First-principles data

Formula & Symmetry & System & Theory & Remark & Result & expt. \\
\hline
Ta1 W7 & P4/mmm & Nb dopant on a Ta site, substitution level 1/4 & r2SCAN meta-GGA & - & average DOS within approximately ±0.4 eV of the Fermi level 0.367 states/eV per atom & - \\
SnPtGe & F-43m & Al substituting for Ge, 1 in 8 & r2SCAN meta-GGA & - & lattice parameter a 6.252 angstrom; mean dopant–neighbour distance over the 4 closest atoms 2.677 angstrom; relative change in volume per atom -0.638 % & - \\
Ca1 S2 Y1 & R$\bar{3}$m & Ta dopant on a Ca site, substitution level 1/7 & DFT (PBEsol) & - & substitution energy 4.13 eV & - \\
(010)-oriented Br5 Fr2 Na3 surface & C2/m & d$_{slab}$ = 9.3 Å & rMS-RPBEl & - & IP 5.85 eV & - \\
Hf4Se5S3 & Pm & - & optB88-vdW & - & harmonic mean of the directional hole effective masses 0.288 m0; energy relative to the composition-weighted average of HfS$_2$ and HfSe$_2$ in their R$\bar{3}$m forms 3.179 meV atom⁻¹ & - \\
ordered Rb$_{0.5}$K$_{0.5}$N$_3$ & I422 & - & evGW0@r2SCAN & - & calculated E$_g$ 7.32 eV & - \\
Sr3Ga3Al2 & P21/m & - & BEEF-vdW & - & average DOS within approximately ±0.4 eV of the Fermi level 0.384 states/eV per atom & - \\
(100)-oriented B1 Ca1 Co2 P1 surface & I4mm & d$_{slab}$ = 5.4 Å & r2SCAN meta-GGA & - & work function Φ 4.07 eV & - \\
Ge3 Hf1 La1 & P6$_3$/mmc & - & HSE06 hybrid DFT & doubtful: it includes the strain energy of another functional's geometry & ΔE$_f$ -0.75 eV atom⁻¹ & - \\
Ge1 Se2 & I$\bar{4}$2d & Si dopant on a Ge site, substitution level 1/16 & HSE06 hybrid DFT & - & calculated largest energy gap near the Fermi level 2.657 eV; calculated gap between the highest occupied and lowest unoccupied levels 2.657 eV & undoped Ge1 Se2 (amorphous): optical gap = 2.25 eV \\
(001)-oriented Ge2 Ir1 Ti2 surface & C2/m & d$_{slab}$ = 8.4 Å & TM & - & work function Φ 4.15 eV & - \\
CdPd3O4 & Pm-3n & neutral Cd vacancy, 32-atom cell, from the pure elements & HSE06 hybrid DFT & doubtful: it includes the strain energy of another functional's geometry & formation enthalpy 2.40 eV & - \\
B2 S5 Sr2 & P1 & Sb dopant on a S site (site 5 of 5), substitution level 1/20 & MACE-MPA-0 (machine-learned potential) & - & substitution energy 3.22 eV & - \\
AuAl & P63/mcm & (0001) surface, 9.5 Å film & optB88-vdW & - & work function Φ 4.87 eV & - \\
RbNa5As2 & Immm & neutral Na vacancy (2-fold site), 32-atom cell & r2SCAN meta-GGA & doubtful & total spin moment per cell 1 μB & - \\
Ge1 O6 Pd2 & - & ultrathin sheet & r2SCAN meta-GGA & - & IP 8.30 eV & - \\